ordered Ta0.2Nb0.8N (space group Cm, #8), O dopant on a N site (site 4 of 5), 6.67% O doping; DFT (r2SCAN) (remark: doubtful: the average over energy may be far from the value at the Fermi level itself, and can even change the other way); near-Fermi-level density of states (DOS, window half-width ≈ 0.4 eV): 0.095 states/eV per atom